Computed values

Within r2SCAN, 2H-silver aluminate is found to have an electron DOS mass of 0.65 mₑ, a minimum directional electron effective mass of 0.27 mₑ, a heaviest principal electron mass of 1.062 mₑ, a splitting between the lowest and next conduction bands at the conduction band minimum of 1.69 eV, a hole DOS mass of 17.366 mₑ and a minimum eigenvalue of the hole effective-mass tensor of 2.596 mₑ.

Pt$_2$Ge (No. 139) was studied in isotropic Eliashberg theory in PBEsol, where its isotropic Eliashberg T$_c$ equals 0.0 K.